{"compound": "strontium gallium tin hydride SrGaSnH", "space_group": "P3m1", "method": "r²SCAN with independent particles and G0W0's gap, where absorption reaches 1 per μm", "remark": "by direct transitions alone, 0.31 eV above the indirect gap", "photon energy at which absorption reaches 1 per μm [eV]": 1.35}
{"compound": "alpha-P₄S₄", "space_group": "C2/c", "method": "r²SCAN+rVV10 with independent particles and HSE06's gap, where absorption reaches 1 per μm", "remark": "by direct transitions alone, 0.17 eV above the indirect gap", "photon energy at which absorption reaches 1 per μm [eV]": 3.07}